Formula	Symmetry	Method	G_VRH [GPa]	Polycrystalline Young's modulus (Hill) [GPa]	Stiffness matrix element C11 [GPa]	Stiffness matrix element C12 [GPa]	Stiffness matrix element C13 [GPa]	Stiffness matrix element C33 [GPa]
LuInGa2N4	I-4	PET-MAD-S 1.6 (machine-learned potential)	62.63	165.7	212.5	129.7	134.6	183.6